First-principles data

| Compound | Space group | Theory | Result |
|---|---|---|---|
| CsNa2Bi | No. 59 | DFT-LDA | DOS within ~0.2 eV of EF 0.170 states/eV per atom |
| PtPd | No. 187 | PBEsol+DMFT | calculated Eg 0.0 eV |